Simulation summary

Formula	Symmetry	Case	Method	Remark	Result
Ta	Im-3m, cubic	chlorine interstitial at a 71° mixed dislocation with Burgers vector b = 1/2⟨111⟩, Burgers vector b = 1/2⟨111⟩, ξ = ⟨111⟩, glide on (110), linear defect density of 1 per 8.5 Å	RPBE on PBEsol geometries	the same calculation in r2SCAN missed its lab check	Eb to the dislocation, positive if attractive 1.45 eV
SiC	P63mc, hexagonal	indium on the silicon sublattice at the Si core of a basal 90° Shockley partial, 4H polytype, Burgers vector 1/3⟨1-100⟩, line along ⟨11-20⟩, glide plane (0001), core structure: glide set, with the single-period reconstruction, one defect per 12.3 Å of line	DFT-r2SCAN	this method missed its lab check in Si; the clean core has a lower form, which was corrected for	defect–dislocation binding energy at EF = EV + 0.51 eV, positive for attraction 1.69 eV; defect–dislocation binding energy at EF = EV + 2.07 eV, positive for attraction 1.04 eV
Si	Fd-3m	Ti on Si's site at the 90° Shockley partial, Burgers vector 1/6⟨112⟩, line along ⟨110⟩, glide plane (111), core structure: glide set, with the single-period reconstruction, one defect per 15.4 Å of line	HSE06 on r²SCAN geometries	the same calculation in r2SCAN missed its lab check; the clean core has a lower form, which was corrected for	segregation energy to the dislocation for charge state 0, sign chosen so that positive means attraction 1.46 eV; segregation energy to the dislocation for charge state -1, sign chosen so that positive means attraction 1.48 eV
Pt	Fm-3m	interstitial Cl at the 1/2⟨110⟩ 60° dislocation, Burgers vector 1/2⟨110⟩, line along ⟨110⟩, glide plane (111), one defect per 8.3 Å of line	DFT-PBEsol	the same calculation in r2SCAN missed its lab check in other metals	Eb to the dislocation, positive if attractive 4.08 eV